First-principles data

crystal, system, theory, remark, IR band intensity per simulation cell (electric field along the surface normal) [km/mol]
"bare α-quartz SiO₂(0001), closed by siloxane bridges", "band of the rock of CH3 bonded to N (the 3rd highest in wavenumber of 4 such; one mode per cell) at the reacting site after the step SiMe3(NMe2) → SiMe3* + NMe2*, 1.4 nm² supercell", GGA-PBEsol, not checked against measurements; the product may have lower forms, 0.2